Calculated properties

At the optB86b-vdW on r²SCAN geometries level, Mg migration by the vacancy mechanism in VN (P-6m2) (on V's site, paired with a vacancy of V) (remark: not checked against measurements; a structure wasn't relaxed in its final electronic state; activation energies built on it missed their lab check) shows a migration barrier within the (001) plane of 2.62 eV, an upper limit on the migration energy for diffusion in all three dimensions of 3.07 eV and a maximum saddle-point energy of the dopant-moving jumps, with the lowest dopant–vacancy pair as zero of 1.00 eV.
According to RPBE, diffusion of the pair of substitutional Sn and a vacancy on Al sites along the (211) twin boundary in θ-CuAl2 (remark: not checked against measurements; a lower path may exist) has a migration barrier along [01-1] of 1.06 eV, an in-plane migration barrier perpendicular to [01-1] of 1.06 eV, a lowest-direction migration energy relative to bulk of 0.32 eV and a migration barrier in the easiest direction minus the bulk's, plus the segregation energy of -0.35 eV.
At the RPBE on r²SCAN geometries level, Ag migration by the vacancy mechanism in TiTaN2 (I41/amd) (an ordered alloy, on N's site, paired with a vacancy of N) (remark: not checked against measurements; activation energies built on it missed their lab check) shows a migration energy along [010] of 2.53 eV, an upper limit on the migration energy for diffusion in all three dimensions of 2.67 eV and a maximum saddle-point energy of the dopant-moving jumps, with the lowest dopant–vacancy pair as zero of 1.79 eV.
According to r2SCAN, interstitial palladium diffusion in NbSi2 (P6222) (remark: not checked against measurements) has a migration energy along [100] of 1.34 eV, a 3D migration barrier of 1.68 eV and a solution energy at the highest saddle point, relative to bulk Pd of 3.96 eV.
At the PBEsol level, diffusion of Cu_i along the (11-22) twin interface in TaN (WC type) (remark: not checked against measurements) shows a migration barrier along [1-100] of 2.92 eV and a migration barrier along [11-2-3] of 0.51 eV.
According to RPBE on r²SCAN geometries, rhodium diffusion by exchange with a vacancy in NbAl3 (I4/mmm) (on the Al sublattice, in a pair with one Al vacancy) (remark: not checked against measurements; activation energies built on it missed their lab check) has a migration barrier within the (001) plane of 1.65 eV, an upper limit on the migration energy for diffusion in all three dimensions of 1.76 eV and a maximum saddle-point energy of the dopant-moving jumps, with the lowest dopant–vacancy pair as zero of 1.65 eV.
At the RPBE on r²SCAN geometries level, iron diffusion by exchange with a vacancy in MoP (P-6m2) (on the Mo sublattice, in a pair with one Mo vacancy) (remark: not checked against measurements; activation energies built on it missed their lab check) shows a migration barrier within the (001) plane of 3.65 eV, an upper limit on the migration energy for diffusion in all three dimensions of 4.96 eV and a maximum saddle-point energy of the dopant-moving jumps, with the lowest dopant–vacancy pair as zero of 1.61 eV.
At the r2SCAN level, diffusion of the interstitial O in bulk tetragonal WSi2 (remark: this method missed its lab check) shows an energy barrier for migration of 0.95 eV.